Formula & Symmetry & Case & Theory & Remark & Result \\
\hline
tetragonal ordered Mg$_{0.5}$Zn$_{0.5}$O & P$\bar{4}$m2 & Ag substituting for Mg ($\mathrm{Ag_{Mg}}$), substituted fraction x = 1/8 & r2SCAN & - & net spin moment of the cell 1 μB; largest spin moment on one atom 0.343 μB \\
reidite (zirconium(IV) silicate) & I4$_{1}$/a & Nb substituting for Zr ($\mathrm{Nb_{Zr}}$), substituted fraction x = 1/4 & PBE & - & net spin moment of the cell 0.999 μB; largest spin moment on one atom 0.779 μB \\
In2GaAl3N6 & Cm & neutral Al vacancy (site 1 of 3), 36-atom cell & PBEsol & doubtful & net spin moment of the cell 2.999 μB \\
trigonal ordered In$_{0.75}$Ga$_{0.25}$Se$_{0.75}$S$_{0.25}$ & P3m1 & As substituting for S ($\mathrm{As_{S}}$), 1 in every 4, with -3% equibiaxial strain parallel to (0001) in the ordered crystal's frame & r²SCANh & doubtful & net spin moment of the cell 0.500 μB; largest spin moment on one atom 0.110 μB \\
rutile nickelous fluoride & - & neutral vacancy on the Ni sublattice ($\mathrm{V_{Ni}}$), 24-atom supercell & PBEsol & - & net spin moment of the cell 2.098 μB; largest spin moment on one atom 1.621 μB \\
orthorhombic ordered CdSe$_{0.75}$Te$_{0.25}$ & Pmm2 & Al substituting for Cd ($\mathrm{Al_{Cd}}$) (next to 4 Se), 25% Al-doped & r²SCAN+D3(BJ) & doubtful & net spin moment of the cell 0.304 μB; largest spin moment on one atom 0.082 μB \\
tetragonal MnCoPt$_{3}$Ni$_{3}$ & P$\bar{4}$m2 & neutral C interstitial ($\mathrm{C_{i}}$), 32-atom supercell & LDA & doubtful & net spin moment of the cell 1.555 μB \\
rhombohedral ordered KCl$_{0.5}$Br$_{0.5}$ & R$\bar{3}$m & Se substituting for Cl ($\mathrm{Se_{Cl}}$), substituted fraction x = 1/7 & r2SCAN & - & net spin moment of the cell 0.998 μB; largest spin moment on one atom 0.512 μB \\
rhombohedral ordered In$_{0.5}$Ga$_{0.5}$AlO$_{3}$ & R3 & Sn substituting for Ga ($\mathrm{Sn_{Ga}}$), substituted fraction x = 1/4 & r2SCAN & doubtful & net spin moment of the cell 0.481 μB; largest spin moment on one atom 0.150 μB \\
Cs2ScAgCl6 & Fm-3m & neutral Cl vacancy, 30-atom cell & AM05 & - & net spin moment of the cell 1 μB; largest spin moment on one atom 0.549 μB \\
SrBiTe$_{2}$F & - & neutral Te antisite on the Bi site ($\mathrm{Te_{Bi}}$) in a sheet, 20-atom supercell & LDA & doubtful & net spin moment of the cell 0.070 μB; largest spin moment on one atom 0.016 μB \\
wolframite-type scandium orthotantalate & - & neutral vacancy on the Sc sublattice ($\mathrm{V_{Sc}}$), 24-atom supercell & PBEsol & - & net spin moment of the cell 3 μB; largest spin moment on one atom 0.581 μB \\
rhombohedral ordered InAl$_{0.5}$Ga$_{0.5}$O$_{3}$ & R3 & Zn substituting for In ($\mathrm{Zn_{In}}$) (site 2 of 2), 25% Zn-doped & r2SCAN & - & net spin moment of the cell 1 μB; largest spin moment on one atom 0.089 μB \\
trigonal Cd$_{6}$S$_{3}$SeTe$_{2}$ & P3m1 & In substituting for Cd ($\mathrm{In_{Cd}}$) (site 6 of 6), substituted fraction x = 1/18 & PBEsol & doubtful & net spin moment of the cell 0.455 μB; largest spin moment on one atom 0.036 μB \\
tetragonal Ba$_{2}$CaMoO$_{6}$ & I4/m & La substituting for Ba ($\mathrm{La_{Ba}}$), substituted fraction x = 1/6 & r2SCAN & - & net spin moment of the cell 0.978 μB \\
Y6ScAlN8 & C2/m & C substituting for N (site 3 of 4), 6.25% C & PBE & - & net spin moment of the cell 1.018 μB; largest spin moment on one atom 0.545 μB \\